We ran r2SCAN+rVV10 on one K atom on free-standing monolayer 1H-MoS2 with one S vacancy in the upper face (where it lands from above) and found that its q_Bader(K) is 0.88 e, its Hirshfeld moment on K is 0.01 μ_B, its total spin moment M_tot is 1 μ_B, its minimum K–S distance is 3.43 Å and its minimum K–Mo distance is 3.72 Å.

When one K atom dissolved in the fluorosilicate dielectric (SiOF) with 7% F (in charge state +1, mean value across supercells) is calculated with DFT-r2SCAN (remark: the glass is a bond-switching model), the atoms-in-molecules charge of K at the migration TS is 0.90 e, the total magnetization at the diffusion saddle point is 0 μ_B, the nearest-neighbour distance of K at the migration saddle point is 2.51 Å and the E_strain(TS) of the amorphous host, migration is 0.63 eV.

We ran DFT-r2SCAN on an extra K atom in organosilicate glass (SiCOH) with one methyl group to three Si (charge +1, mean over cells) (remark: the glass is a bond-switching model) and found that its atoms-in-molecules charge of K at the migration TS is 0.91 e, its total magnetization at the diffusion saddle point is 0 μ_B, its nearest-neighbour distance of K at the migration saddle point is 2.58 Å and its E_strain(TS) of the amorphous host, migration is 0.38 eV.

When an extra K atom in amorphous Ru50Ta50 (relaxed from the largest voids, mean over sites) is calculated with DFT-r2SCAN (remark: a learned potential made the glass), the Bader charge of K at the saddle point of the lowest-barrier hop is 0.42 e, the Bader volume of K at the transition state of the easiest hop is 12.9 Å3, the μ(K) at the saddle point, lowest-barrier hop is 0.0 μ_B and the dNN(K) at the saddle point of the lowest-barrier hop is 2.51 Å.

When one K atom on free-standing monolayer 1T-PtS2 with one S vacancy in the upper face (where it lands from above) is calculated with r2SCAN+rVV10, the q_Bader(K) is 0.89 e, the Hirshfeld moment on K is 0.01 μ_B, the total spin moment M_tot is 1 μ_B and the minimum K–Pt distance is 3.38 Å.

We ran r2SCAN+rVV10 on one K atom on free-standing monolayer h-BN with a four-atom hole (one N and its three neighbours) whose 6 rim atoms each carry one H (where it lands) and found that its q_Bader(K) is 0.22 e, its Hirshfeld moment on K is 0.68 μ_B, its total spin moment M_tot is 1 μ_B, its minimum K–N distance is 3.21 Å and its minimum K–B distance is 3.39 Å.

We ran r2SCAN+rVV10 on 1T-PtSe2 monolayer, free-standing, with one top-side Se point vacancy and one K atom (at its adsorption site for approach from above) and found that its q_Bader(K) is 0.87 e, its Hirshfeld moment on K is 0.01 μ_B, its total spin moment M_tot is 1 μ_B and its minimum K–Pt distance is 3.39 Å.

We ran r2SCAN+rVV10 on single K atom on freestanding 1H-MoTe2 monolayer with one Te vacancy in the top Te layer (initial adsorption site, atom arriving from below) and found that its q_Bader(K) is 0.87 e, its Hirshfeld moment on K is 0.00 μ_B, its total spin moment M_tot is 1 μ_B and its minimum K–Te distance is 3.41 Å.

When an excess K atom in BPSG with B:P:Si = 3:2:14 (in charge state +1, mean value across supercells) is calculated with DFT-r2SCAN (remark: the glass is a bond-switching model), the q_Bader(K) at the starting point of migration is 0.91 e, the M_tot (initial state of migration) is 0 μ_B, the d_min(K–X), X = any atom, migration initial state is 2.54 Å and the lattice strain energy of the amorphous network before the migration jump is 0.33 eV.

We ran DFT-r2SCAN on an interstitial K impurity in hydrogenated silicon carbonitride dielectric (amorphous SiCN:H, [H] = 39 at.%) (in charge state +1, mean value across supercells) (remark: the glass is a bond-switching model) and found that its q_Bader(K) at the starting point of migration is 0.87 e, its M_tot (initial state of migration) is 0 μ_B, its d_min(K–X), X = any atom, migration initial state is 2.59 Å and its lattice strain energy of the amorphous network before the migration jump is 0.34 eV.

When the K_i-Mg_Si associate in low quartz (SiO2) (charge -1, atom: K with 9 O at 2.40 to 3.01 Å, 1 Mg at 2.80 Å and 2 Si at 3.04 to 3.08 Å, part of the defect) is calculated with DFT-r2SCAN, the ground-state Bader charge of K is 0.82 e.

We ran r2SCAN+rVV10 on single K atom on unsupported 1H-phase WSe2 monolayer with a pore left by removing one W and its full shell of six Se (where the adatom comes to rest) and found that its q_Bader(K) is 0.85 e, its Hirshfeld moment on K is 0.00 μ_B, its total spin moment M_tot is 1 μ_B, its minimum K–Se distance is 3.37 Å and its minimum K–W distance is 3.99 Å.

When an extra K atom in amorphous Ta2N (relaxed from the largest voids, mean over sites) is calculated with DFT-r2SCAN (remark: a learned potential made the glass), the net Bader charge on K in the relaxed resting position is 0.57 e, the atoms-in-molecules (AIM) volume of K at its stable site is 13.9 Å3, the local magnetic moment of K in the relaxed position is 0.0 μ_B and the first-neighbour distance of the K atom at its local energy minimum is 2.48 Å.

When substitutional potassium on an tantalum site in a-TaN (arithmetic mean over sites) is calculated with DFT-r2SCAN (remark: a learned potential made the glass), the q_Bader(K) is 0.65 e, the volume assigned to potassium by Bader partitioning of the charge density is 13.0 Å3, the magnetic moment on K is 0.0 μ_B and the NN distance around K is 2.37 Å.

When potassium interstitial in amorphous SiBCN with 8% hydrogen (in the +1 charge state, mean over the most stable site of each cell) is calculated with DFT-r2SCAN (remark: the glass is a bond-switching model; the guest binds to a flaw of the glass in some cells), the q_Bader(K) is 0.89 e and the total spin moment M_tot is 0 μ_B.

We ran r2SCAN+rVV10 on one K atom on free-standing monolayer 1H-MoSe2 with one Mo vacancy (where it lands) and found that its q_Bader(K) is 0.88 e, its Hirshfeld moment on K is 0.01 μ_B, its total spin moment M_tot is 3 μ_B and its minimum K–Se distance is 3.13 Å.

We ran DFT-r2SCAN on an added K atom in a-Al2SiO5 (in the +1 charge state, mean over the most stable site of each cell) (remark: a learned potential made the glass) and found that its q_Bader(K) is 0.86 e and its total spin moment M_tot is 0 μ_B.

When an added K atom in a-Zn2SiO4 (in charge state +1, mean value across supercells) is calculated with DFT-r2SCAN (remark: a learned potential made the glass), the q_Bader(K) at the starting point of migration is 0.84 e, the M_tot (initial state of migration) is 0 μ_B, the d_min(K–X), X = any atom, migration initial state is 2.51 Å and the lattice strain energy of the amorphous network before the migration jump is 0.67 eV.

We ran r2SCAN+rVV10 on one K atom on substrate-free monolayer 1H-WS2 with a W-centred vacancy including three of its first-shell S atoms (cut from the top face) (at its adsorption site for approach from above) and found that its q_Bader(K) is 0.88 e, its Hirshfeld moment on K is 0.01 μ_B, its total spin moment M_tot is 1 μ_B, its minimum K–S distance is 3.33 Å and its minimum K–W distance is 3.66 Å.

When an extra K atom in organosilicate glass (SiCOH) with one methyl group to each Si (charge +1, mean over cells) is calculated with DFT-r2SCAN (remark: the glass is a bond-switching model), the q_Bader(K) at the starting point of migration is 0.89 e, the M_tot (initial state of migration) is 0 μ_B, the d_min(K–X), X = any atom, migration initial state is 2.67 Å and the lattice strain energy of the amorphous network before the migration jump is 0.43 eV.

When single K atom on S-deficient freestanding monolayer 1T-SnS2, with a closest pair of S atoms removed from the top and bottom surfaces (where the adatom comes to rest) is calculated with r2SCAN+rVV10, the q_Bader(K) is 0.89 e, the Hirshfeld moment on K is 0.01 μ_B, the total spin moment M_tot is 1 μ_B and the minimum K–S distance is 3.15 Å.

We ran DFT-r2SCAN on an extra K atom in hydrogenated amorphous silicon nitride (SiN:H) with 20% H (charge +1, mean over cells' lowest sites) (remark: the glass is a bond-switching model; the guest binds to a flaw of the glass in some cells) and found that its q_Bader(K) is 0.83 e and its total spin moment M_tot is 0 μ_B.

When an extra K atom in porous organosilicate glass (SiCOH) with two methyl groups to three Si (charge 0, mean over cells) is calculated with DFT-r2SCAN (remark: the glass is a bond-switching model; charge or spin leaves the guest in some cells), the q_Bader(K) at the starting point of migration is 0.42 e, the M_tot (initial state of migration) is 1 μ_B, the d_min(K–X), X = any atom, migration initial state is 2.83 Å and the lattice strain energy of the amorphous network before the migration jump is 0.12 eV.

We ran DFT-r2SCAN on substitutional potassium on an tungsten site in a-W2N (arithmetic mean over sites) (remark: a learned potential made the glass) and found that its q_Bader(K) is 0.50 e, its volume assigned to potassium by Bader partitioning of the charge density is 12.8 Å3, its magnetic moment on K is 0.0 μ_B and its NN distance around K is 2.44 Å.